TiTaCo3Cu [R3m] by r²SCAN -> density of states within about 0.2 eV of the Fermi level 1.132 states/eV per atom
Mn3Fe2Co2 [Fmmm, no. 69], +0.8% uniaxial strain along [001] by r²SCAN -> density of states within about 0.2 eV of the Fermi level 0.623 states/eV per atom, spin polarisation near the Fermi level -52.29 %, largest spin moment on one atom 3.682 μB, energy relative to the unstrained cell 0.519 meV/atom, uniaxial stress, positive in tension 1.612 GPa
RhPdNi2Ge2 [P4mm, no. 99], +1.5% uniaxial strain along [100], other dimensions held by DFT-LDA -> density of states within about 0.2 eV of the Fermi level 0.412 states/eV per atom
TiMo4Cu [F-43m, no. 216] by r²SCAN -> density of states within about 0.2 eV of the Fermi level 1.176 states/eV per atom, shear modulus (Hill average) 61.24 GPa, Young's modulus (Hill average) 165.9 GPa, elastic constant C11 243.5 GPa, elastic constant C12 162.6 GPa, elastic constant C44 80.89 GPa
Mn2NiZn3 [P4/mmm, no. 123] by PBEsol+SOC -> density of states within about 0.2 eV of the Fermi level 0.658 states/eV per atom, largest spin moment on one atom 2.800 μB, largest orbital moment on one atom, in size 0.014 μB
TiNiGe [P-6m2, no. 187] by r²SCAN -> density of states within about 0.2 eV of the Fermi level 0.625 states/eV per atom, mean Fermi velocity 3.180 10⁵ m/s, shear modulus (Hill average) 82.07 GPa, Young's modulus (Hill average) 211.6 GPa, elastic constant C11 317.5 GPa, elastic constant C12 141.3 GPa
CsHg [Pm-3m, no. 221] by GGA-PBEsol -> density of states within about 0.2 eV of the Fermi level 1.138 states/eV per atom, mean Fermi velocity 4.833 10⁵ m/s, shear modulus (Hill average) 4.39 GPa, Young's modulus (Hill average) 11.26 GPa, Poisson's ratio (Hill average) 0.283, longitudinal speed of sound in a polycrystal 1.499 km/s
Co2AlSn2 [P-3m1, no. 164], +1% biaxial strain in the (10-10) plane by r²SCAN -> density of states within about 0.2 eV of the Fermi level 0.335 states/eV per atom, energy relative to the unstrained cell 2.457 meV/atom, mean in-plane stress, positive in tension 2.488 GPa
V6AlGa [Amm2, no. 38] by GGA-PBEsol -> density of states within about 0.2 eV of the Fermi level 0.763 states/eV per atom
Ti5C4N [Immm, no. 71], +0.75% biaxial strain in the (010) plane by GGA-PBEsol -> density of states within about 0.2 eV of the Fermi level 0.207 states/eV per atom, energy relative to the unstrained cell 2.088 meV/atom, mean in-plane stress, positive in tension 4.669 GPa
Co2Ti3Ge4 [C2/m, no. 12] by GGA-PBEsol -> density of states within about 0.2 eV of the Fermi level 0.671 states/eV per atom
V2N [P42/mnm, no. 136] by GGA-PBEsol -> density of states within about 0.2 eV of the Fermi level 0.863 states/eV per atom